formula; space group; system; functional; remark; result
Ga5AlAs2Sb4; Pm; mercury substituting for aluminum (HgAl), on 1 of 4 sublattice sites; HSE06; -; "computed widest gap near the Fermi level 0.396 eV; computed gap between filled and empty levels 0.000 eV"
GePtO4; Cmmm; -; HSE06; -; computed band gap 1.31 eV
Au5Ag6Zn; Immm; -; r²SCAN; -; density of states within about 0.4 eV of the Fermi level 0.259 states/eV per atom
MgAg2Ga5; Pbam; neutral gallium vacancy defect (VGa) (next to 4 Ag, 6 Ga and 2 Mg), 32-site supercell, all Δμ = 0 relative to the elemental phases; r²SCAN; -; formation energy -0.15 eV
(110) Zr4CN3 surface; P4/mmm; 4.6-Å-thick slab; rVV10; doubtful: it includes the strain energy of another functional's geometry; surface energy 1.73 J/m²
(010) Pb2SnS3 surface; Pmmn; 12.4-Å-thick slab; HSE06; -; computed smallest direct gap 1.202 eV
(110) Cs4CrTe4 surface; I-42m; 5.3-Å-thick slab; BEEF-vdW; -; electron affinity 3.17 eV
V4Ru4Ni5; I4/m; -; PET-OMat-S (machine-learned potential); -; bulk modulus 216 GPa